| compound | case | method | remark | result |
|---|---|---|---|---|
| a free-standing (100) film of 6 cation layers cut from monoclinic (P21/c) ZrO2 | with 1 × (O replaced by 2 Cl) on each face per 28 Å² cell | one-shot HSE06 on r²SCAN+rVV10 orbitals and geometries | not checked against measurements; the k-mesh can miss a band edge | electron affinity (from the bulk band edge, mean of both faces) 4.32 eV |
| a free-standing (001) film of 6 cation layers cut from antipolar orthorhombic (Pbca) Hf0.5Zr0.5O2 | indexed on a 10.0 × 5.2 × 5.1 Å cell, Hf and Zr in alternate planes, with 5 H2O taken up on each face per 53 Å² cell | one-shot HSE06 on r²SCAN+rVV10 orbitals and geometries | not checked against measurements; some molecules are loosely bound and turn easily; sensitive to the arrangement of H; the k-mesh can miss a band edge | electron affinity (from the bulk band edge, mean of both faces) 1.53 eV |
| free-standing HfO2 slab (parent phase: polar orthorhombic Pca21, orientation: (011), cation layers: 12) | polar axis c, bare | r²SCAN+rVV10 | not checked against measurements; it may have no barrier to the lower form; only metastable; the k-mesh can miss a band edge | electron affinity (from the bulk band edge, polarization's positive face) 0.18 eV; electron affinity (from the bulk band edge, polarization's negative face) 3.21 eV |